- H/Si(111), coverage 7.8 H nm⁻², adsorbed on the clean 2×2 adatom/rest-atom reconstruction, reaction 1/2 H2(g) → H(surface), surface area of 1.53 nm² per cell: rev-vdW-DF2//r²SCAN+rVV10 (remark: r2SCAN+rVV10 missed its lab check on metals; a rebuilt layer, which a real surface needn't reach) avg. reaction energy, zero to current coverage -0.83 eV, mean reaction energy between 5.2 nm⁻² and this coverage -0.81 eV
- otherwise bare (10-10) surface of β-Si3N4 with 3.0 Cl adatoms per nm², reaction HCl(g) → Cl(surface) + 1/2 H2(g), surface area of 1.32 nm² per cell: r²SCAN+rVV10 (remark: not checked against measurements; a rebuilt layer, which a real surface needn't reach) avg. reaction energy, zero to current coverage -2.24 eV
- (010) face of orthorhombic NiSi (Pnma, b shortest), initially bare, with chlorine adsorbed at an areal density of 3.5 atoms nm⁻², reaction Cl(g) → Cl(surface), surface area of 1.13 nm² per cell: RPBE//r²SCAN+rVV10 (remark: not checked against measurements; the starting surface has a lower form) avg. reaction energy, zero to current coverage -3.22 eV
- amorphous Al2O3 with 0.9 oxygen atoms per nm² of its clean surface exchanged for fluorine at 2 F per O, reaction O(surface) + 2 HF(g) → 2 F(surface) + H2O(g), surface area of 1.11 nm² per cell: (RPA+rSE)@PBEsol//r²SCAN+rVV10 (remark: not checked against measurements; a rebuilt layer, which a real surface needn't reach; one patch of a glass that a learned potential made; the slab may be too thin) avg. reaction energy, zero to current coverage -3.15 eV